DFT results

amorphous phase of InGaZnO₄ (270 K/ps quench), O atom (of a hydroxyl; neighbours In at 2.31 Å (which has 4 O), In at 2.40 Å (6 O), In at 2.46 Å (7 O), In at 2.57 Å (6 O); H at 0.976 Å; 0.98 Å from the defect) at interstitial H (charge -1; as a hydroxyl; nearest metals Zn at 2.3 Å, In at 2.5 Å, In at 2.6 Å, In at 2.7 Å and In at 2.9 Å)
functional: LAK ΔSCF on r2SCAN geometries
remark: a learned potential made the glass; metals trap two of the electrons, and in HSE06 such forms are almost never as stable as charge +1; without the cell's charged background, about 0.2 eV higher per unit of positive charge
O 1s core-level binding energy shift relative to the O average in the defect-free film: 1.12 eV